First-principles data

According to r2SCAN meta-GGA, MnGa2Al6 (P-62m) has a G_VRH of 46.40 GPa, a modulus of elasticity (Hill average) of 119.7 GPa, a second-order elastic constant C11 of 191.2 GPa, a second-order elastic constant C12 of 70.24 GPa, a second-order elastic constant C13 of 50.82 GPa and a second-order elastic constant C33 of 141.5 GPa.

At the PET-OMat-S (machine-learned potential) level, RbTlZn2As2 (P-3m1, No. 164) shows a bulk elastic modulus of 33 GPa.

According to DFT (PBEsol), Hf3InO (Cmcm) (+3% biaxial strain in the (001) plane, other dimensions held) has a density of states N(E) averaged over approximately E_F ± 0.2 eV of 0.502 states/eV per atom, a strain energy per atom of 30.49 meV atom⁻¹ and a half-trace of the in-plane stress tensor (compression negative) of 8.812 GPa.

At the r2SCAN+D3(BJ) level, SOCl2 (P21/c, No. 14) (at 1 GPa) (remark: doubtful) shows a directional harmonic mean hole mass ⟨1/m_h*⟩⁻¹ of 3.679 mₑ.

According to SevenNet-0 (machine-learned potential), Fe3PtNi2 (Pmma, No. 51) has a V/N of 12 Å3/atom.

At the r2SCAN meta-GGA level, Zr4SnC2Sb (P-6m2, No. 187) shows a formation energy from the elements of -0.9 eV/atom.

According to r2SCAN+D3(BJ), VPt3Se6Te2 (P3m1, No. 156) (uniaxial strain ∥ [11-20]: -1%) has an average Poisson strain of 0.479 %.

At the Stillinger-Weber (force field) level, Cd5HgSSe5 (R3, No. 146) (remark: without LO-TO splitting) shows an ω_max(Γ) of 343 1/cm.

At the CHGNet 0.3.0 (machine-learned potential) level, Zr2Ti2CN3 (R3m) (+2.4% uniaxial strain along [0001]) shows a V/N of 11 Å3/atom.

At the PET-OMat-S (machine-learned potential) level, ZrNb2Ti3Ge2Si (Amm2) (+2.4% biaxial strain in the (010) plane) shows a strain energy per atom of 14.87 meV atom⁻¹ and a half-trace of the in-plane stress tensor (compression negative) of 5.568 GPa.

According to r2SCAN meta-GGA, Ir3Co2 (Cmmm, No. 65) (remark: doubtful) has a bulk elastic modulus of 297 GPa.

According to PET-OMAD-S (machine-learned potential), NiIr5 (Cmmm, No. 65) (ε_biax = +2% in the (001) plane, all other strains zero) has a strain energy per atom of 26.03 meV atom⁻¹ and a half-trace of the in-plane stress tensor (compression negative) of 14.63 GPa.

At the r2SCAN meta-GGA level, Ga5AlAs4Sb2 (P3m1) (+2.4% biaxial strain in the (0001) plane, other dimensions held) shows a strain energy per atom of 13.16 meV atom⁻¹ and a half-trace of the in-plane stress tensor (compression negative) of 3.500 GPa.

According to SOGGA, Ga5Al2As3Sb4 (R3m, No. 160) has a formation energy from the elements of -0.1 eV/atom.

At the LAK level, MgAs2 (Cmce, No. 64) shows an average electron effective mass of 0.11 mₑ.

According to CHGNet 0.3.0 (machine-learned potential), cubic CsPbCl3 (Pm-3m) (+0.5% biaxial strain in the (001) plane) has a strain energy per atom of 0.288 meV atom⁻¹ and a half-trace of the in-plane stress tensor (compression negative) of 0.241 GPa.

According to DFT-LDA, Li3Zn (Fm-3m, No. 225) has a V/N of 15 Å3/atom.

According to DFT (PBEsol), Ti3ZnIn2 (P4/mmm, No. 123) has a V/N of 17 Å3/atom.

According to r2SCAN meta-GGA, Ru3RhNiAl5 (P4mm, No. 99) (remark: doubtful) has a density of states N(E) averaged over approximately E_F ± 0.2 eV of 0.460 states/eV per atom.

According to DFT (PBEsol), a sheet of TiCl3 (+2% uniaxial strain along a shortest lattice vector) has a maximum local spin moment of 0.000 Bohr magnetons.

According to DFT (PBEsol), chalcopyrite MgSiP2 (+1% [100] uniaxial strain, lateral dimensions fixed) has an absorption edge at α = 10 μm⁻¹ of 2.619 eV, a reflectance (589 nm) of 32.93 %, a refractive index n (λ = 589 nm) of 3.692, an extinction coefficient at 589 nm of 0.045, a refractive index n (λ = 193 nm) of 1.441 and an extinction coefficient at 193 nm of 2.585.

According to DFT (PBEsol), CeIrAl4Ga2 (P4/mmm, No. 123) (strained +2.25% in shear between [110] and [001]) has a density of states N(E) averaged over approximately E_F ± 0.2 eV of 0.905 states/eV per atom, a strain energy per atom of 1.918 meV atom⁻¹ and a shearing stress (τ) of 1.518 GPa.

At the rev-vdW-DF2 level, FePtSi (P63/mmc, No. 194) shows a net spin moment of 0.8 μB/atom.

According to r2SCAN meta-GGA, Hf2InN (R-3m, No. 166) (uniaxial strain ∥ [11-20]: +1%) (remark: doubtful) has a Fermi velocity averaged over the Fermi surface of 4.762 10⁵ m/s.

According to DFT (PBEsol), Sr2CaB6O12 (R-3) (on the lattice of Ba2CaB6O12) has an average electron effective mass of 0.55 mₑ.

According to r2SCAN meta-GGA, Co8Fe4AlSi3 (Pm-3m, No. 221) (biaxially strained by +3% in the (001) plane) has a net spin moment of 1.4 μB/atom.

According to BEEF-vdW, MnAu7 (I4/mmm) has a net spin moment of 0.0 μB/atom.

According to AM05, SrFeBi2O6 (R3, No. 146) (parallel (FM) spin order) has a maximum local spin moment of 3.532 Bohr magnetons.

According to optB88-vdW, MnFeGe (Pmmn, No. 59) (ε_biax = +2.4% in the (001) plane, all other strains zero) has a density of states N(E) averaged over approximately E_F ± 0.2 eV of 0.586 states/eV per atom, a spin polarization P close to the Fermi level of -45.01 % and a maximum local spin moment of 2.893 Bohr magnetons.

According to r2SCAN meta-GGA, HfScRu (Pmmm, No. 47) (uniaxial strain ∥ [010]: -0.75%) has a density of states N(E) averaged over approximately E_F ± 0.4 eV of 0.756 states/eV per atom, a strain energy per atom of 0.516 meV atom⁻¹ and an applied uniaxial stress (σ > 0 for tension) of -1.081 GPa.

At the r2SCAN meta-GGA level, TaMn2In (P4/mmm) (spins alternating (110) planes) shows a V/N of 17 Å3/atom.

At the HSE06 hybrid DFT level, Mg2GeTe4 (I-42m, No. 121) (using the Mg2SiTe4 cell parameters) shows a theoretical smallest direct gap of 2.235 eV, a G_VRH of 9.63 GPa, a modulus of elasticity (Hill average) of 25.52 GPa, a second-order elastic constant C11 of 37.63 GPa, a second-order elastic constant C12 of 14.13 GPa and a second-order elastic constant C13 of 22.14 GPa.